First-principles data

| Formula | Symmetry | Case | Method | Result |
|---|---|---|---|---|
| rhombohedral N2 Si1 Zn1 | No. 160 | (11-20) face, 6.1 Å thin film | vdW-DF-cx | ionization potential 5.60 eV |
| MgLiSn | F-43m | (110) surface, 6.7 Å film | AM05 | work function 3.39 eV |